Computed values

Calculations on monoclinic BBr₅La₄ (C2/m) with r2SCAN+rVV10 yield a resistivity–mean free path product along the worst axis of 155 ×10⁻¹⁶ Ω m².
With DFT-r2SCAN, we obtain for hexagonal B₂Mn₃Nb (P6/mmm) an abs. cross section per particle volume (small sphere in water, 400–700 nm) of 13 μm²/μm³ and an abs. cross section per particle volume (small sphere in water, 700–1350 nm) of 4.6 μm²/μm³.
Calculations on Sc3Co2Al (P4/mmm) with DFT-r2SCAN yield a V/N of 16.9 Å3/atom.
With DFT-r2SCAN, we obtain for monoclinic CGaSc₂ (C2/c) a net magnetic moment μ of 0.00 μB per atom.
Calculations on Rb2NpNb3O12 (R-3m) with r2SCAN shifted to the HSE06 gap + spin-orbit coupling yield a refractive index in the long-wavelength limit of 2.11, a high-frequency dielectric constant of 4.43, an index of refraction n for 589 nm light of 2.21, a double refraction at long wavelengths of 0.047, a Δn at 589 nm of 0.037 and a direct absorption onset at α = 1 μm⁻¹ of 2.68 eV.
With DFT-r2SCAN, we obtain for Ta5AlGe2 (I4/mcm) a 4p orbital population per Ge atom (occupied states) of 2.9 and a mean energy of the filled germanium 4p states measured from the Fermi level of -4.33 eV.
Calculations on rhombohedral HfLi₄Pa₃Se₈ (R3̄m) with DFT-r2SCAN yield a heat of formation of -1.48 eV/atom.
With DFT-r2SCAN, we obtain for tetragonal GaPt₄Sb₃Sr₂ (P4̄m2) a principal EFG component V_zz at the Sr site of -0.93 ×10²¹ V/m², an EFG asymmetry (Sr) of 0.16, a Sr quadrupolar coupling magnitude of 6.89 MHz, a highest Sr NQR frequency of 1.15 MHz, a principal EFG component V_zz at the Ga site of -3.48 ×10²¹ V/m² and an EFG asymmetry (Ga) of 0.00.
With DFT-HSE06, we obtain for C12H18CdN10O10P2 (P-1) a computed band gap of 4.30 eV.
With DFT-r2SCAN, we obtain for orthorhombic IrNb₂Ru₅ (Pbam) a Nb-4d N(E_F) per eV per Nb atom of 0.57, a Ru-4d N(E_F) per eV per Ru atom of 1.04 and an Ir-5d N(E_F) per eV per Ir atom of 0.65.
With DFT-r2SCAN, we obtain for orthorhombic AuPd₅Sc₂ (Pbam) a total DOS at the Fermi energy calculated with SOC of 0.22 per eV per atom.
Calculations on Yb2CoIrO6 (C2/m) with DFT-HSE06 yield a largest unsigned sphere-projected magnetic moment among cobalt sites of 2.54 μ_B, a largest unsigned sphere-projected magnetic moment among ytterbium sites of 0.98 μ_B and a largest unsigned sphere-projected magnetic moment among iridium sites of 0.48 μ_B.
With DFT-r2SCAN, we obtain for Sr3Au3Zn8 (Immm) a L* value of 84, a redness (a*) of 3, a CIELAB b* (+ yellow, − blue) of 1 and a C* value in CIELAB color space of 3.
Calculations on trigonal AlNa₃O₈V₂ (P3̄m1) with DFT-r2SCAN yield a V quadrupolar coupling magnitude of 5.92 MHz and a highest V NQR frequency of 1.27 MHz.
Calculations on tetragonal ordered ScIn₀.₂Ga₀.₈ (P4/mmm) with DFT-r2SCAN yield a normalized volume derivative of the magnetic moment, (V/M)(dM/dV) of 2.26 and a bulk modulus under hydrostatic loading of 79.4 GPa.
Calculations on tetragonal BeSe₄Zn₃ (I4̄2m) with DFT-r2SCAN yield a mean Zn Bader volume of 14.4 Å³, a mean Be Bader volume of 2.4 Å³ and a mean Se Bader volume of 31.0 Å³.
With DFT-r2SCAN, we obtain for orthorhombic Cu₃Pt₂Y (Imm2) an Y-4d N(E_F) per eV per Y atom of 0.24, a Pt-5d N(E_F) per eV per Pt atom of 0.12 and a Cu-3d N(E_F) per eV per Cu atom of 0.059.
With r2SCAN+rVV10, we obtain for tetragonal S₅Sr₄Y (I4/m) an unscreened intraband plasma energy of 2.83 eV, a minimum principal-axis bare plasma energy ħω_p,min of 2.69 eV, a position of the lowest plasmon resonance of 1.44 eV, a transparency window width above the plasmon energy of 2.31 eV, a solar absorptivity of the opaque material of 71 % and a visible light transmittance of a 10 nm film of 96 %.
Calculations on cubic ordered W₀.₅Mo₀.₅Cr₂ (F4̄3m) with DFT-r2SCAN yield a V/N of 12.9 Å3/atom.
Calculations on monoclinic F₃H₂K (C2/c) with DFT-r2SCAN yield a r2SCAN gap without SOC of 8.20 eV.
Calculations on La4Ru (I41/amd) with DFT-r2SCAN yield a mean La Bader volume of 35.6 Å³ and a mean Ru Bader volume of 30.8 Å³.
With r2SCAN+U, we obtain for monoclinic GaMoO₅Sr (C2/c) a hole mass parallel to the c-axis of 0.97 m_0, a hole effective mass along b of 31 m_0 and a m_h* normal to the bc plane of 35 m_0.
With r2SCAN+rVV10, we obtain for orthorhombic CdS₅Sr₂U (Cmc2₁) a 4d orbital population per Cd atom (occupied states) of 10, an occupied Cd 4d band center relative to the valence band maximum of -8.91 eV, a 6d orbital population per U atom (occupied states) of 2.4, a 5f orbital population per U atom (occupied states) of 2.9, an occupied U 5f band center relative to the valence band maximum of -1.17 eV and a 3p orbital population per S atom (occupied states) of 5.0.
With DFT-r2SCAN, we obtain for Ti4CN (P2/m) a V/N of 12.8 Å3/atom.
Calculations on hexagonal Mg₁₄ZnZr (P6̄m2) with DFT-r2SCAN yield a L* value of 90, a redness (a*) of 2, a CIELAB b* (+ yellow, − blue) of 0.00 and a C* value in CIELAB color space of 2.
With r2SCAN+rVV10, we obtain for cubic GaI₃La₃ (I4₁32) a real part of the dielectric constant at a wavelength of 633 nm of 5.0 and an absorptive part ε_2 of the complex permittivity for 633 nm light of 6.6.
With r2SCAN+rVV10, we obtain for rhombohedral BaMn₄Se₈ (R3̄m) a mean Ba Bader volume of 30.9 Å³, a mean Mn Bader volume of 10.5 Å³ and a mean Se Bader volume of 32.0 Å³.
Calculations on tetragonal OPoTh (P4/nmm) with DFT-HSE06 yield a computed band gap of 1.13 eV.
With r2SCAN+U, we obtain for V7O13 (P1) a magnetisation μ_0M of 0.52 T.
With DFT-r2SCAN, we obtain for tetragonal AlPt₉Zr₂ (P4/mmm) a ⟨ε_2^inter⟩ (800–2500 nm) of 25.
Calculations on KAgThCl6 (P-31c) with r2SCAN + spin-orbit coupling yield a spin splitting ΔE_VB of 0.00 meV, a linear-in-k valence-band spin-splitting parameter of 0.00 eV Å, a conduction-band spin splitting of 0.00 meV and a spin-splitting parameter α of the conduction band of 0.00 eV Å.
With r2SCAN+rVV10, we obtain for monoclinic Cl₂Pb₃S₂ (C2/m) an E above hull of 86 meV/atom, a cohesive energy per atom of 3.51 eV/atom, a ρ of 5.69 g cm⁻³ and a formation energy with SOC of -0.822 eV/atom.